Calculated properties

## magnesium rhodium germanide Mg₂RhGe (space group P6₃/mmc)
LDA results
volume: 16.6 A^3/atom

## Zn₂P₂Se₆ (space group R3̄)
HSE results
volume: 25.8 A^3/atom

## calcium hafnium oxide CaHf₄O₉ (space group I4̄)
r²SCAN results
volume: 11.8 A^3/atom

## cobalt tin antimonide Co₂SnSb (space group P6̄m2)
r²SCAN results
volume: 17.2 A^3/atom